Calculated properties

Crystal	Symmetry	Method	Result
Sr₂Al₃O₆F	P-1	r2SCAN	incompressibility 87 GPa
Cs₃Ca₂Br₄Cl₃	Immm	r2SCAN+rVV10	mean Cs Bader volume 40.0 Å^3; mean Ca Bader volume 12.9 Å^3; mean Br Bader volume 43.0 Å^3; mean Cl Bader volume 34.3 Å^3